Computed values

Task: estimate the MACE-MPA-0 (machine-learned potential) result for cubic TaMoCo4 (F-43m).
Answer: frequency of the lowest Γ-point optical mode (negative values denote imaginary frequencies) 54.37 cm⁻¹

Q: What does GGA-PBE give for tetragonal YAg2P2 (I4/mmm)?
A: The frequency of the lowest Γ-point optical mode (negative values denote imaginary frequencies) is 41.00 cm⁻¹.

Q: What does PET-OMat-S (machine-learned potential) give for cubic ZrCo2 (Fd-3m)?
A: The frequency of the lowest Γ-point optical mode (negative values denote imaginary frequencies) is 111.4 cm⁻¹.

Q: What does PET-OMAD-S (machine-learned potential) give for Ga6N5P (P3m1)?
A: The frequency of the lowest Γ-point optical mode (negative values denote imaginary frequencies) is 61.31 cm⁻¹.